We ran LAK on HfSi (Cmmm) (remark: doubtful: it includes the strain energy of another functional's geometry) and found that its ΔH_f is -0.30 eV atom⁻¹. Experiment gives HfSi (Pnma) a formation enthalpy of -142 kJ/mol (298 K).
We ran DFT-PBE on TaRuNiAl (P4mm) (remark: doubtful: it includes the strain energy of another functional's geometry) and found that its ΔH_f is -0.44 eV atom⁻¹.
When MoFe2Al (Fm-3m) is calculated with DFT-PBEsol (remark: not the ground state), the ΔH_f is -0.22 eV atom⁻¹.
When TaZrTi2N4 (C2/m) is calculated with r²SCAN+D3(BJ) (remark: doubtful: it includes the strain energy of another functional's geometry), the ΔH_f is -1.77 eV atom⁻¹.
We ran rev-vdW-DF2 on GeSb2S4 (R3m) and found that its ΔH_f is -0.32 eV atom⁻¹.
We ran MACE-MPA-0 (machine-learned potential) on wurtzite BeO (P63mc) and found that its ΔH_f is -2.88 eV atom⁻¹. Experiment gives it a formation enthalpy of -611 kJ/mol, or -3.17 eV/atom (from combustion enthalpy of the element).
When YScO3 (P63/mmc) is calculated with DFT-PBE, the ΔH_f is -3.55 eV atom⁻¹.
When Ti3Fe5 (Im-3m) is calculated with DFT-PBEsol, the ΔH_f is -0.32 eV atom⁻¹.
When ordered In0.75Ga0.25N (Cm) (ordering with Cm symmetry, 46% of pairs unlike) is calculated with SevenNet-0 (machine-learned potential), the ΔH_f is -0.06 eV atom⁻¹.
When SnPtSe4 (P-3m1) is calculated with DFT-PBE (remark: doubtful: it includes the strain energy of another functional's geometry), the ΔH_f is -0.31 eV atom⁻¹.
When BaSnO3 (Imma) (initial structure: Imma) is calculated with SevenNet-l3i5 (machine-learned potential), the ΔH_f is -2.18 eV atom⁻¹.
We ran DFT-PBEsol on AuNi6Al (P4/mmm) and found that its ΔH_f is -0.16 eV atom⁻¹.